Compound  Symmetry  System  Theory  Result
Ti-W-Pt-Al compound TiWPtAl$_{3}$  No. 38  -  HSEsol  electronic DOS in a window of about ±0.2 eV centered on the Fermi energy 0.207 states/eV per atom
Cd$_{2}$Cu$_{5}$O$_{7}$ (cadmium copper oxide)  No. 160  -  r2SCAN  V/N 12.4 Å3/atom
cristobalite-type NOP  No. 24  +1.6% uniaxial strain along [100], other dimensions held  PBEsol  elastic strain energy 1.204 meV atom⁻¹; uniaxial stress σ (positive in tension) 1.912 GPa
In-Sc-Cu compound InScCu$_{4}$  No. 216  -  HSE06  V/N 14.8 Å3/atom